First-principles data

ordered Zr₀.₅Ti₀.₅Se₁.₂₅Te₀.₇₅ (space group P1, No. 1) / HSEsol / density of states within about 0.4 eV of the Fermi level 0.208 states/eV per atom
AlSm₃C (space group Pm-3m, No. 221), point defect V_Al×, 40-atom host supercell / r²SCAN / density of states within about 0.4 eV of the Fermi level 1.749 states/eV per atom / spin polarisation near the Fermi level 50.60 % / largest spin moment on one atom 5.358 μB
TiCoAl (space group Cmcm), neutral Al vacancy, 36-atom cell / BEEF-vdW / density of states within about 0.4 eV of the Fermi level 0.885 states/eV per atom
AlZnCuBa (space group R3m, No. 160), point defect Hᵢ×, 32-atom host supercell / GGA-PBEsol / density of states within about 0.4 eV of the Fermi level 0.502 states/eV per atom